amorphous InGaZnO4 (cooled at 3 K/ps), Ga atom (bonded to 4 O; 3.54 Å from the defect) at an O vacancy (charge 0; the missing O was bonded to 1 In, 1 Ga and 2 Zn; nearest metals Ga at 1.6 Å, Zn at 1.9 Å, Zn at 2.5 Å, In at 2.5 Å and Ga at 3.5 Å) by HSE06 on r²SCAN geometries (remark: such values missed their lab check; a learned potential made the glass) => C_Q (e²qQ/h) of ⁷¹Ga 12.3 MHz